Calculated properties

Formula & Space group & Case & Functional & Remark & Result \\
\hline
AuPt$_2$Hf & P4/mmm, no. 123 & (110) surface plane, 7.3 Å film & r2SCAN meta-GGA & - & work function 4.80 eV \\
LiSb$_3$O$_4$Cl$_2$ & Amm2, no. 38 & - & r2SCAN meta-GGA & - & reciprocal of the direction-averaged inverse hole effective mass 0.900 m_0 \\
GaCu$_2$Au$_6$ & C2/m, no. 12 & Au$_{\mathrm{Ga}}^{0}$, 36-atom cell & HISS & - & DOS near E$_F$ (about ±0.4 eV) 0.220 states/eV per atom \\
LaNiIn & P31m & Au substituting for Ni (6-fold site), 1 in 9 & HISS & - & DOS near E$_F$ (about ±0.4 eV) 0.516 states/eV per atom \\
Zn$_2$SnCdTe$_4$ & I-4, no. 82 & - & PET-OMat-S (machine-learned potential) & - & lowest zone-center optical phonon frequency (negative if imaginary) 43.01 1/cm \\
AlGeP & P3m1 & (11-20) surface, 3.9 Å film & PET-OMAD-S+D3(BJ) (machine-learned potential) & - & surface formation energy 1.12 J m⁻² \\
Sn$_4$CuCo & P4/mmm, no. 123 & (101) surface plane, 3.6 Å film & HSE06 hybrid DFT & - & magnetic moment per atom 0.34 μ_B/atom \\
MoTiV$_2$S$_8$ & Pmm2, no. 25 & - & DFT-LDA & doubtful: it includes the strain energy of another functional's geometry & ΔE$_f$ -1.10 eV atom⁻¹ \\